| compound | functional | remark | highest occupied level relative to the bulk valence band maximum [eV] | lowest empty level relative to the bulk conduction band minimum [eV] |
|---|---|---|---|---|
| the Σ37 (743)[-111] symmetric tilt grain boundary in diamond-cubic Si | r2SCAN meta-GGA | from thin grains and few k-points, so it can be tenths of an eV off; may depend on the cell's size | -0.11 | 0.10 |
| the Σ13 (320)[001] symmetric tilt grain boundary in diamond-cubic C | r2SCAN meta-GGA | from thin grains and few k-points, so it can be tenths of an eV off | -0.08 | -0.67 |
| (100) TB in monoclinic ZrO2 | r2SCAN meta-GGA | from thin grains and few k-points, so it can be tenths of an eV off | 0.01 | 0.00 |
| Σ17 [1-10] symmetric tilt grain boundary on the (334) plane of rocksalt MgO | r2SCAN meta-GGA | from thin grains and few k-points, so it can be tenths of an eV off | 0.52 | -0.97 |